Ta5NbN3 in Cm, N-site P (P_N) (site 2 of 2), 1 of 9 replaced; DFT-r2SCAN; density of states within about 0.4 eV of the Fermi energy 0.389 states/eV per atom
ordered Zr0.75Ti0.25Te2 in P2/m; PBE+D3(BJ) (remark: doubtful: the average over energy may be far from the value at the Fermi level itself, and can even change the other way); density of states within about 0.4 eV of the Fermi energy 0.373 states/eV per atom
Nb2C in P-3m1, at a (0001) biaxial strain of -1%; DFT-r2SCAN; density of states within about 0.4 eV of the Fermi energy 0.389 states/eV per atom
InGa2As2Sb in P3m1, Sb-site Se (Se_Sb), 1 of 4 replaced; DFT (LDA); density of states within about 0.4 eV of the Fermi energy 0.127 states/eV per atom
Ba2CuH6 in Cmce; RPBE; density of states within about 0.4 eV of the Fermi energy 0.172 states/eV per atom
ordered IrSi0.25Ge0.75 in R3, Si-site Sb (Sb_Si), 1 of 4 replaced; vdW-DF-cx (remark: doubtful: the average over energy may be far from the value at the Fermi level itself, and can even change the other way); density of states within about 0.4 eV of the Fermi energy 0.252 states/eV per atom
ordered Si1.5Ge0.5C in Cm; DFT-PBE (remark: doubtful); density of states within about 0.4 eV of the Fermi energy 0.155 states/eV per atom
FeI2 in P-3m1, neutral Fe vacancy defect (v_Fe), supercell size: 24 atoms; r2SCAN+rVV10; density of states within about 0.4 eV of the Fermi energy 0.674 states/eV per atom; degree of spin polarisation around E_F -20.22 %; total spin magnetic moment of the cell 2.535 μB; largest atomic spin magnetic moment 3.677 μB
ZrTa2C3 in P-3m1, Zr-site Sc (Sc_Zr), 1 of 4 replaced; r2SCAN+rVV10; density of states within about 0.4 eV of the Fermi energy 0.258 states/eV per atom
Zr2CS MAX phase in P63/mmc, N substituting for S, 25% N; DFT (LDA) (remark: doubtful: the average over energy may be far from the value at the Fermi level itself, and can even change the other way); density of states within about 0.4 eV of the Fermi energy 0.236 states/eV per atom
Mg3LiAu2 in P-3m1; DFT-PBE; density of states within about 0.4 eV of the Fermi energy 0.282 states/eV per atom
Li4Mg2Ag8ZnCd in P2/m; DFT-r2SCAN; density of states within about 0.4 eV of the Fermi energy 0.295 states/eV per atom
ordered Sn0.3Si0.7 in I-4m2, Sn-site Al (Al_Sn) (next to 4 Sn), 6.67% Al doping; DFT-r2SCAN; density of states within about 0.4 eV of the Fermi energy 0.125 states/eV per atom
TiPdCdZn in Pmm2, Al substituting for Zn, 12.5% Al; DFT-PBEsol; density of states within about 0.4 eV of the Fermi energy 0.747 states/eV per atom
Hf3ZrMoWN6 in R3; DFT-r2SCAN; density of states within about 0.4 eV of the Fermi energy 0.388 states/eV per atom
Li2RhPtGa4 in R-3m, neutral C interstitial, 32-atom cell; DFT-PBE; density of states within about 0.4 eV of the Fermi energy 0.302 states/eV per atom